Calculated properties

With r2SCAN-D4/SMD//B3LYP-D4, we obtain for the aqueous cleavage of the Ge-O bond of Ge(OH)F2-OSiH3 (a cluster model of SiGe's oxide) by H3PO4 (3 further explicit waters, etchant at 1 mol/L, associative path) (remark: this method missed its lab check; the change with temperature is unreliable) a per-bond log10 TST rate (rate in s⁻¹) for 1 M etchant at T = 80 °C of 7.5 and a per-bond log10 TST rate (rate in s⁻¹) for 1 M etchant at T = 160 °C of 8.5.
With PBEsol on HSE06 geometries, we obtain for a pair made of a substitutional vanadium impurity at the Si site and H in an interstitial position in 4H-SiC (4H polytype, charge -2, spin 1, on the quasi-cubic site of Si, about Cs symmetry, nucleus: Si with 4 C at 1.82 to 1.90 Å, 3.11 Å from the atom with the most spin, mean of 2 alike) (remark: the isotropic part lacks core polarization) a ²⁹Si isotropic hf coupling (A_xx + A_yy + A_zz)/3 of -23.9 MHz and a ²⁹Si anisotropic HFCC A_aniso (A∥ = A_iso + 2A_aniso) of -0.95 MHz.
Calculations on an ordered monolayer of the carboxylic acid C12H25NO2 (R-COOH → RCOO* + ½ H2, R = 11-aminoundecyl) on pristine (111) facet of Ni (5.5 molecules per square nanometre, with 2 in the computational cell) with rev-vdW-DF2 (remark: not checked against measurements) yield a reaction energy per molecule relative to the uncoated surface and gas-phase molecules (negative = favorable) of -1.78 eV, a ΔE_rxn per unit area (vs uncoated surface + gas, negative if exothermic) of -9.8 eV/nm² and a WF of the uncoated surface of 5.37 eV.
With rev-vdW-DF2//r2SCAN+rVV10, we obtain for the reaction YCl3* + DME(g) → YCl3(DME)* (DME = 1,2-dimethoxyethane) at a top Y atom (originally bonded to 5 O) on bare bixbyite Y2O3(111) (1.94 nm² cell) (remark: not checked against measurements; a state may be metastable) a ligand-uptake reaction energy of -0.68 eV.
Calculations on the dissociation of adsorbed CH2N into adsorbed HCN and H on the Si/Ti-terminated Ti5Si3(0001) surface with harmonic transition-state theory on r2SCAN+rVV10//rev-vdW-DF2 (remark: the same calculation in rev-vdW-DF2 missed its lab check on barriers; run without spin, with rev-vdW-DF2's change with spin added; the program warned about an electronic state) yield a log10(k_1/s⁻¹), forward step, T = 200 °C of 8.8, a log10(k_1/s⁻¹), forward step, T = 300 °C of 9.5, a log10(k_1/s⁻¹), forward step, T = 400 °C of 9.9 and a log10 of the reverse rate constant in s⁻¹ at 300 °C, per site at unit coverages of -6.2.
Calculations on an ordered monolayer of the sulfonic acid C10H5F17O3S (R-SO3H → RSO3* + ½ H2, R = 1H,1H,2H,2H-perfluorodecyl) on bare Ru(0001) (2.27 molecules per nm², 1 per cell) with r2SCAN+rVV10 on rev-vdW-DF2 geometries (remark: this kind of calculation missed its lab check; such changes were mostly too negative) yield a work function change upon coating of -0.84 eV.
With r2SCAN, we obtain for a Ga atom (bonded to 4 O; 3.65 Å from the defect) at two interstitial H from a split H2 (charge 0; as one H on metal and a hydroxyl; the metals nearest to either H are In at 1.8 Å, Ga at 2.3 Å, In at 2.7 Å, In at 2.7 Å and In at 2.8 Å) in amorphous In-Ga-O with In:Ga = 1:1 (remark: such values missed their lab check; a learned potential made the glass) a ⁷¹Ga C_Q of -17.4 MHz and an asymmetry η_Q of the quadrupole coupling tensor of 0.63.
Calculations on NaTaO3 with the perovskite structure (film orientation: (111), biaxial strain: 0%, SG: P21/c, axes: pseudocubic a ≤ b ≤ c, T: 0 K, single domain, constant strain) with r2SCAN+rVV10 with PBEsol's Born charges and ε∞ (remark: this method missed its lab check; functionals give different space groups; the soft mode is very sensitive to the pseudopotentials) yield an effective dielectric constant perpendicular to the film plane over a ±1 MV/cm field range of 109, an out-of-plane ΔP at 1 MV/cm of 9.58 μC/cm² and an energy stored per unit volume at a through-thickness field of 1 MV/cm of 4.29 J/cm³.